First-principles data

wolframite-type ScTaO4 (P2/c, #13)
functional: HSE
calculated band gap: 5.77 eV

NbSnS2Se2 (C2/m), sheet, 1 layer
functional: HSE06+D3(BJ)
density of states within about 0.2 eV of the Fermi level: 0.249 states/eV per atom